compound; symmetry; case; method; calculated E_gap [eV]
Hf2TiN3; Immm, orthorhombic; -; DFT-LDA; 0.0
Ca2AsPS6; R3, rhombohedral; -; HSE06+D3; 3.5
In3SiCN3; Pm, monoclinic; on the lattice of Ga3SiCN3; RS-DDH; 3.0
Sc6CoNi3Zn2; I4mm; -; GGA-PBEsol; 0.0